Computed values

We ran HSE12+SOC on a (010) slab of InSrClBr$_{2}$ (P2$_{1}$/m, #11) (slab thickness = 9.4 Å) and found that its calculated smallest direct gap is 4.500 eV. When the (010) surface of AgInZrTe3 (P21/m) (8.2 Å film) is calculated with mBEEF, the calculated smallest direct gap is 0.956 eV. When an atomically thin sheet of SnTiS$_{3}$Se (Cm, #8) (2-layer slab) is calculated with HISS, the calculated smallest direct gap is 1.617 eV. When a (11-20) slab of ZnRbP (P6$_{3}$/mmc, #194) (slab thickness = 10.1 Å) is calculated with optPBE-vdW, the calculated smallest direct gap is 1.027 eV.